First-principles data

Q: What does r2SCAN+U give for Mn3Fe2Sn(PO4)6 in P1, no. 1?
A: The electron effective mass is 5.60 m₀.

Task: estimate the r2SCAN+rVV10 result for C18H18N2O8 in P-1, no. 2.
Answer: electron effective mass 2.00 m₀

Task: estimate the DFT (r2SCAN) result for Ba2Al6O11 in Pnnm.
Answer: electron effective mass 0.43 m₀

Task: estimate the DFT (r2SCAN) result for CuInV4S8 in I-4m2.
Answer: electron effective mass 4.00 m₀

Q: What does DFT (r2SCAN) give for Cu4OF6 in P1?
A: The electron effective mass is 9.60 m₀.

Task: estimate the DFT (r2SCAN) result for CdPtF6 in P-31c, no. 163.
Answer: electron effective mass 1.90 m₀

Q: What does r2SCAN+U give for Pb3Mn5V2O16 in P-3m1?
A: The electron effective mass is 1.40 m₀.

Q: What does DFT (r2SCAN) give for half-Heusler TaCoSn in F-43m?
A: The electron effective mass is 1.30 m₀.

Task: estimate the r2SCAN+rVV10 result for C5H5AgN2O4 in C2/c.
Answer: electron effective mass 9.60 m₀

Task: estimate the r2SCAN+rVV10 result for C10H11N3O5 in P-1.
Answer: electron effective mass 31.00 m₀

Q: What does DFT (r2SCAN) give for Cs2NdHoO4 in P-3m1?
A: The electron effective mass is 0.50 m₀.

Task: estimate the r2SCAN+rVV10 result for MgCdI4 in R-3m.
Answer: electron effective mass 0.67 m₀